DFT results

compound	case	theory	remark	bonded O–Si distance [Å]	O–O bond length to the adsorbate [Å]
amorphous SiO2 with 4.1 Si-CH3 per nm²	surface O atom (bonded to Si, and to O of the adsorbate; 1.5 Å below the adsorbate-free surface's top heavy atom) beside adsorbed atomic O, coverage 0.69 per nm²	r²SCAN+rVV10	one small patch, and a learned potential made the glass; at best metastable, as a reacted form is lower; a bond of the surface opens	1.67	1.47